DFT results

We ran WC on Sc3GaO6 (R3) (remark: doubtful: it includes the strain energy of another functional's geometry) and found that its formation energy is -3.33 eV atom⁻¹.
We ran SevenNet-l3i5+D3(BJ) (machine-learned potential) on CaAl2ZrO6 (R32) and found that its formation energy is -3.14 eV atom⁻¹.
When cubic ZnRhTe (F-43m, cubic) is calculated with SOGGA, the formation energy is -0.28 eV atom⁻¹.
We ran PBEsol on triclinic Ag2CuGeSe2Te2 (P1, triclinic) and found that its formation energy is -0.04 eV atom⁻¹.
We ran HSE06+D3(BJ) on monoclinic C8H18N2O4 (C2/m, monoclinic) (remark: doubtful: it includes the strain energy of another functional's geometry) and found that its formation energy is -0.47 eV atom⁻¹.
When monoclinic Ti6C5Se (C2/m, monoclinic) is calculated with SevenNet-0 (machine-learned potential), the formation energy is -0.90 eV atom⁻¹.
We ran LAK on orthorhombic LiNaBi2Ti4O12 (Amm2, orthorhombic) (remark: doubtful: it includes the strain energy of another functional's geometry) and found that its formation energy is -2.72 eV atom⁻¹.
We ran r²SCAN on tetragonal Cr2Cu5Ni (I4/mmm, tetragonal) and found that its formation energy is 0.14 eV atom⁻¹.
We ran MACE-MPA-0 (machine-learned potential) on Mg2SnHg2Te5 (R3m) and found that its formation energy is -0.40 eV atom⁻¹.
When CrPd2Au6 (C2/m) is calculated with vdW-DF-C09 (remark: doubtful: it includes the strain energy of another functional's geometry), the formation energy is -0.01 eV atom⁻¹.
When tetragonal Th2NiSnN2As2 (P-4m2, tetragonal) is calculated with HSE06 (remark: doubtful: it includes the strain energy of another functional's geometry), the formation energy is -1.10 eV atom⁻¹.
When cubic Pb2AlNbO6 (Fm-3m, cubic) is calculated with r²SCAN, the formation energy is -2.41 eV atom⁻¹.
We ran SevenNet-l3i5 (machine-learned potential) on Au4Mg3 (Immm) and found that its formation energy is -0.57 eV atom⁻¹.
We ran r²SCAN on monoclinic AgAlPbS4 (C2, monoclinic) and found that its formation energy is -0.52 eV atom⁻¹.
We ran revTPSS on Co4N (Pm-3m) and found that its formation energy is 0.13 eV atom⁻¹.
When Bi5SiS5 (C2/m) is calculated with TM (remark: doubtful: it includes the strain energy of another functional's geometry), the formation energy is -0.20 eV atom⁻¹.
When triclinic C6H4ClBi3 (P-1, triclinic) is calculated with rVV10, the formation energy is 0.49 eV atom⁻¹.
When tetragonal La2MnIr3P4 (P-4m2, tetragonal) is calculated with SCAN+rVV10, the formation energy is -1.07 eV atom⁻¹.
When rhombohedral CrNiF6 (R-3, rhombohedral) is calculated with GAM, the formation energy is -2.18 eV atom⁻¹.
When Y2ScAlO6 (R-3) is calculated with LDA (remark: doubtful: it includes the strain energy of another functional's geometry), the formation energy is -3.78 eV atom⁻¹.
We ran PBEsol on cubic Pd2CuAl (Fm-3m, cubic) and found that its formation energy is -0.63 eV atom⁻¹.
When monoclinic Al2NP (Cm, monoclinic) is calculated with r²SCAN, the formation energy is -0.99 eV atom⁻¹.
We ran RPA@r²SCAN on monoclinic MgBiF6 (C2/m, monoclinic) and found that its formation energy is -2.54 eV atom⁻¹.
When Sr2UMgO6 (Fm-3m) is calculated with HSE06, the formation energy is -3.13 eV atom⁻¹.
When Co2Pt4AuCu (P4mm) is calculated with HSE06 (remark: doubtful: it includes the strain energy of another functional's geometry), the formation energy is -0.27 eV atom⁻¹.
When tetragonal Mn2AlGaN (P4/mmm, tetragonal) is calculated with PBEsol, the formation energy is -0.23 eV atom⁻¹.
When Zr2PtS6 (P-3m1) is calculated with HSE06 (remark: doubtful: it includes the strain energy of another functional's geometry), the formation energy is -1.28 eV atom⁻¹.
We ran MS-B86bl on orthorhombic Hf4CO (Imma, orthorhombic) (remark: doubtful: it includes the strain energy of another functional's geometry) and found that its formation energy is -1.10 eV atom⁻¹.
We ran r²SCAN+D3(BJ) on monoclinic Sn2PtSe5S (Cm, monoclinic) and found that its formation energy is -0.46 eV atom⁻¹.
When hexagonal Hf3Rh2CoAl3 (P-62m, hexagonal) is calculated with PBEsol, the formation energy is -0.75 eV atom⁻¹.
We ran AM05 on Ca2AgHgAs2 (P-6m2) (remark: doubtful: it includes the strain energy of another functional's geometry) and found that its formation energy is -0.61 eV atom⁻¹.
When orthorhombic BaSr4Ca (Amm2, orthorhombic) is calculated with optB88-vdW, the formation energy is 0.01 eV atom⁻¹.